DFT results

monoclinic GeSc5Se5 (1 0 0) (C2/m, No. 12) (17.1 Å film) was studied in PET-OMat-S (machine-learned potential), where its surface energy per unit area equals 1.14 J/m². Within GGA-PBEsol, tetragonal CoRu3V4 (1 1 0) (P4/mmm, No. 123) (4.2 Å film) is found to have a surface energy per unit area of 2.54 J/m². monoclinic BeP2 (0 0 1) (C2/c, No. 15) (11.2 Å film) was studied in HSE, where its surface energy per unit area equals 1.49 J/m². Within optB86b-vdW, hexagonal AsFe3 (10-10) (P63/mmc, No. 194) (13.0 Å film) (remark: doubtful: it includes the strain energy of another functional's geometry) is found to have a surface energy per unit area of 1.14 J/m². orthorhombic O3PdRa2 (0 0 1) (Immm, No. 71) (13.5 Å film) was studied in r2SCAN+D3(BJ)-ATM, where its surface energy per unit area equals 0.54 J/m². tetragonal RbSbSr (1 0 0) (P4/nmm, No. 129) (14.0 Å film) was studied in HSE, where its surface energy per unit area equals 0.38 J/m². orthorhombic MgSc3Zn (0 0 1) (Cmcm, No. 63) (9.4 Å film) was studied in HSE (remark: doubtful: it includes the strain energy of another functional's geometry), where its surface energy per unit area equals 1.13 J/m². The (110) surface of Ti4Mo (I4/m) (10.1 Å film) was studied in SCAN+rVV10 (remark: doubtful: it includes the strain energy of another functional's geometry), where its surface energy per unit area equals 1.99 J/m².